Computed values

Compound; Symmetry; Case; Method; Density of states within about 0.4 eV of the Fermi level [states/eV per atom]
AlSc2; P63/mmc; -; DFT-PBEsol; 1.133
W4BC; P2/c; SL with (m, n) = (1, 1); DFT-r2SCAN; 0.419